Computed values

When a Zn atom (bonded to 4 O; 3.40 Å from the defect) at an O vacancy with one H 2.4 Å away (charge -1; as H on metal; the missing O was bonded to 2 In, 1 Ga and 1 Zn; the metals nearest to the vacant site are In at 1.7 Å, Ga at 1.9 Å, Zn at 2.3 Å, In at 2.6 Å and Zn at 3.4 Å) in a-InGaZnO (In:Ga:Zn = 1:3:6) is calculated with LAK on r²SCAN geometries (remark: such values missed their lab check; a learned potential made the glass; it may ionize in a larger cell; metals trap two of the electrons, and in HSE06 such forms are almost never as stable as charge +1), the C_Q(⁶⁷Zn) is 24.0 MHz.
When a Zn atom (bonded to 4 O; 3.51 Å from the defect) at an O vacancy with one H 2.5 Å away (charge -1; as H on metal; the missing O was bonded to 2 In, 1 Ga and 1 Zn; the metals nearest to the vacant site are In at 1.8 Å, In at 1.9 Å, In at 2.7 Å, In at 3.3 Å and Ga at 3.6 Å) in amorphous In-Ga-Zn oxide (In:Ga:Zn = 5:1:3) is calculated with r²SCAN (remark: such values missed their lab check; a learned potential made the glass; it may ionize in a larger cell; metals trap two of the electrons, and in HSE06 such forms are almost never as stable as charge +1), the C_Q(⁶⁷Zn) is 11.7 MHz and the ηQ is 0.88.
When a Zn atom (bonded to 4 O; 3.85 Å from the defect) at an O vacancy holding one H (charge +1; as H on metal; the missing O was bonded to 1 Ga and 2 Zn; nearest metals Ga at 1.8 Å, Zn at 1.9 Å, Zn at 2.6 Å, Zn at 3.4 Å and Ga at 3.4 Å) in Ga-Zn-O in the amorphous phase (Ga:Zn at. ratio 1:2) is calculated with LAK on r²SCAN geometries (remark: such values missed their lab check; a learned potential made the glass), the C_Q(⁶⁷Zn) is 22.9 MHz.
When a Zn atom (bonded to 4 O; 3.87 Å from the defect) at interstitial H (charge -1; as a hydroxyl; nearest metals Ga at 2.2 Å, Zn at 2.4 Å, Zn at 2.5 Å, Ga at 2.5 Å and Zn at 2.6 Å) in a-InGaZnO (In:Ga:Zn = 1:2:1) is calculated with LAK on r²SCAN geometries (remark: such values missed their lab check; a learned potential made the glass; metals trap two of the electrons, and in HSE06 such forms are almost never as stable as charge +1; includes a lasting rearrangement of the glass), the C_Q(⁶⁷Zn) is 16.7 MHz.
When a Zn atom (bonded to 5 O at 1.92 to 2.20 Å) in a-InGaZnO (In:Ga:Zn = 2:1:3) (quenched sample no. 6, free of defects) is calculated with r²SCAN with semicore states (remark: such values missed their lab check; a learned potential made the glass; the sign means little, as η is near 1), the C_Q(⁶⁷Zn) is 27.9 MHz.
We ran r²SCAN on a Zn atom (bonded to 4 O; 2.69 Å from the defect) at an O vacancy (charge +2; the missing O was bonded to 2 In and 2 Zn; nearest metals In at 2.4 Å, In at 2.7 Å, Zn at 2.7 Å, Zn at 2.7 Å and Zn at 2.7 Å) in In-Zn-O in the amorphous phase (In:Zn at. ratio 1:1) (remark: such values missed their lab check; a learned potential made the glass) and found that its C_Q(⁶⁷Zn) is 24.7 MHz and its ηQ is 0.35.
We ran LAK on r²SCAN geometries on a Zn atom (bonded to 4 O at 1.89 to 2.08 Å) in amorphous In-Ga-Zn oxide (In:Ga:Zn = 1:1:2) (defect-free, quenched sample 8) (remark: such values missed their lab check; a learned potential made the glass) and found that its C_Q(⁶⁷Zn) is 21.3 MHz.
When a Zn atom (bonded to 4 O at 1.90 to 2.10 Å) in amorphous Ga-Zn oxide (Ga:Zn = 1:1) (defect-free, quenched sample 8) is calculated with r²SCAN with semicore states (remark: such values missed their lab check; a learned potential made the glass), the C_Q(⁶⁷Zn) is 23.2 MHz.
When a Zn atom (bonded to 4 O; 3.78 Å from the defect) at an O vacancy (charge 0; the missing O was bonded to 3 In and 2 Zn; nearest metals Zn at 1.6 Å, In at 1.9 Å, In at 2.4 Å, Zn at 2.4 Å and In at 2.7 Å) in In-Zn-O in the amorphous phase (In:Zn at. ratio 1:2) is calculated with r²SCAN (remark: such values missed their lab check; a learned potential made the glass; includes a lasting rearrangement of the glass), the C_Q(⁶⁷Zn) is -13.7 MHz and the ηQ is 0.41.
We ran HSE06 on r²SCAN geometries on a Zn atom (bonded to 4 O; 3.32 Å from the defect) at interstitial H (charge +1; as a hydroxyl; nearest metals Zn at 2.4 Å, Ga at 2.5 Å, Ga at 2.8 Å, Ga at 2.8 Å and Ga at 2.9 Å) in Ga-Zn-O in the amorphous phase (Ga:Zn at. ratio 2:1) (remark: such values missed their lab check; a learned potential made the glass; includes a lasting rearrangement of the glass) and found that its C_Q(⁶⁷Zn) is -18.4 MHz.
When a Zn atom (bonded to 4 O; 3.39 Å from the defect) at an O vacancy (charge 0; the missing O was bonded to 4 Zn; nearest metals Zn at 1.2 Å, Zn at 1.5 Å, Zn at 2.6 Å, Zn at 3.0 Å and Zn at 3.0 Å) in In-Zn-O in the amorphous phase (In:Zn at. ratio 1:3) is calculated with r²SCAN (remark: such values missed their lab check; a learned potential made the glass; it may ionize in a larger cell; includes a lasting rearrangement of the glass), the C_Q(⁶⁷Zn) is 14.6 MHz and the ηQ is 0.61.
We ran LAK on r²SCAN geometries on a Zn atom (bonded to 4 O; 3.52 Å from the defect) at interstitial H (charge -1; as H on metal; nearest metals Zn at 1.7 Å, In at 1.8 Å, In at 2.8 Å, In at 2.8 Å and Ga at 3.4 Å) in amorphous In-Ga-Zn oxide (In:Ga:Zn = 3:1:2) (remark: such values missed their lab check; a learned potential made the glass; usually not the lowest form at this charge) and found that its C_Q(⁶⁷Zn) is -17.3 MHz.
When a Zn atom (bonded to 4 O and 1 H; to 4 O without the defect; 1.84 Å from the defect) at an O vacancy holding one H (charge -1; as H on metal; the missing O was bonded to 3 In and 1 Zn; nearest metals In at 1.9 Å, In at 2.1 Å, In at 2.6 Å, Zn at 2.7 Å and In at 2.9 Å) in In-Zn-O in the amorphous phase (In:Zn at. ratio 2:1) is calculated with r²SCAN (remark: such values missed their lab check; a learned potential made the glass; it may ionize in a larger cell; metals trap two of the electrons, and in HSE06 such forms are almost never as stable as charge +1), the C_Q(⁶⁷Zn) is 35.3 MHz and the ηQ is 0.55.
When a Zn atom (bonded to 4 O at 1.90 to 2.03 Å) (the higher in coupling of 2 such) in Ga-Zn-O in the amorphous phase (Ga:Zn at. ratio 1:5) (quenched sample no. 4, free of defects) is calculated with r²SCAN with semicore states (remark: such values missed their lab check; a learned potential made the glass), the C_Q(⁶⁷Zn) is 17.9 MHz.
When a Zn atom (bonded to 4 O at 1.88 to 2.12 Å) in a-InGaZnO (In:Ga:Zn = 3:2:1) (quenched sample no. 6, free of defects) is calculated with r²SCAN with semicore states (remark: such values missed their lab check; a learned potential made the glass), the C_Q(⁶⁷Zn) is 30.6 MHz.
When a Zn atom (bonded to 5 O; to 4 O without the defect; 2.36 Å from the defect) at interstitial H (charge -1; as a hydroxyl; nearest metals Zn at 2.4 Å, Zn at 2.4 Å, Zn at 2.6 Å, Zn at 2.8 Å and In at 2.9 Å) in In-Zn-O in the amorphous phase (In:Zn at. ratio 1:5) is calculated with LAK on r²SCAN geometries (remark: such values missed their lab check; a learned potential made the glass; it may ionize in a larger cell; metals trap two of the electrons, and in HSE06 such forms are almost never as stable as charge +1), the C_Q(⁶⁷Zn) is -9.3 MHz.